DFT results

Formula  Case  Method  Remark  Infrared intensity (per cell, field normal to the surface) [km/mol]
alpha-cristobalite SiO2 (101) surface carrying 4.9 × 10¹⁴ single silanols/cm²  band of the symmetric Si-Cl stretch of Cl bonded to Si (mixed with the skeletal bend at Si bonded to C, two Cl and O; one mode per cell) at the reacting site after the step O-H* + Si(nPr)Cl3 → O-Si(nPr)Cl2* + HCl, 1.6 nm² cell  rev-vdW-DF2  not checked against measurements; the product may have lower forms  6.5
adsorbate-free Ge(001)-(2x1)  band of the antisymmetric Si-H stretch of SiH3 bonded to Si (one mode per cell) at the reacting site after the step Si2H6(g) → Si2H5* + H* (at neighbouring atoms of two dimers in one row (bare Ge and bare Ge)), 2.6 nm² cell  rev-vdW-DF2  not checked against measurements; the product may have lower forms  50